When the Sc2Si2O7(110)/Mg(0001) interface is calculated with r2SCAN+rVV10 (remark: this method failed its lab check), the work of interfacial separation per unit area is 0.61 J m⁻², the work of adhesion W_ad (at most 2γ_metal) is 0.61 J m⁻² and the equilibrium contact angle is 94 degrees. We ran r2SCAN+rVV10 with HSE06 band edges on LaBi(100) [Fm-3m] on top of NaMgF3(101) [Pnma] (remark: this method failed a lab check: a barrier's change between two metals on one substrate) and found that its n-type Schottky barrier is 2.75 eV and its p-type Schottky barrier is 6.86 eV. When a HfO2(110) [Pca21]/As2Se3(010) [P21/c] junction is calculated with r2SCAN+rVV10, the interface separation energy is 0.46 J m⁻², the minimum atom–atom distance between film and substrate is 2.62 Å and the interface dipole potential step ΔV is 0.05 eV. We ran r2SCAN+rVV10 on the Ti-terminated CaTiO3(010)/Pt(001) interface and found that its equilibrium interfacial distance d_0 is 1.97 Å. When ZrO2(110) [Pca21] on a Se(10-10) [P3121] substrate is calculated with r2SCAN+rVV10 with HSE06 band edges, the valence band offset (ZrO2 relative to Se) is -1.96 eV and the conduction band offset (ZrO2 relative to Se) is 1.97 eV. We ran HSE06+SOC on the AlGaN (56.25% Al)–InAlN (12.5% In) heterointerface, coherently strained to (10−10)-oriented Al0.5Ga0.5N (remark: this method failed a lab check: barrier for holes) and found that its valence band offset (Al0.5625Ga0.4375N relative to In0.125Al0.875N) is 0.063 eV. When Si0.21875Ge0.78125/Si0.40625Ge0.59375 on Si0.25Ge0.75(001) is calculated with HSE06+SOC, the conduction band offset (Si0.40625Ge0.59375 relative to Si0.21875Ge0.78125) is -0.210 eV, the valence band offset (Si0.21875Ge0.78125 relative to Si0.40625Ge0.59375) is 0.131 eV, the calculated bandgap of Si0.21875Ge0.78125 is 0.938 eV and the calculated bandgap of Si0.40625Ge0.59375 is 0.860 eV. When Immm Nb3B4(001) on Cmcm CaAg(010) is calculated with r2SCAN+rVV10, the interface separation energy is 2.04 J m⁻², the minimum atom–atom distance between film and substrate is 2.84 Å and the ΔΦ (Nb3B4 relative to CaAg) is 1.36 eV.